When an O atom (bonded to 2 In and 1 Ga at 1.92 to 2.12 Å) in a-InGaZnO4 (cooling rate 270 K/ps) (pristine, quenched model 8) is calculated with LAK on r2SCAN geometries (remark: such values missed their lab check; a learned potential made the glass), the ¹⁷O quadrupole coupling constant (C_Q) is 5.11 MHz.

When an O atom (bonded to 3 In and 1 Ga; 3.71 Å from the defect) at interstitial H (charge -1; as a hydroxyl; nearest metals Zn at 2.6 Å, Ga at 2.6 Å, In at 2.8 Å, Ga at 2.9 Å and Zn at 3.3 Å) in amorphous 3:2:1 indium-gallium-zinc oxide is calculated with HSE06 on r2SCAN geometries (remark: such values missed their lab check; a learned potential made the glass; metals trap two of the electrons, and in HSE06 such forms are almost never as stable as charge +1; includes a lasting rearrangement of the glass), the ¹⁷O quadrupole coupling constant (C_Q) is -1.65 MHz.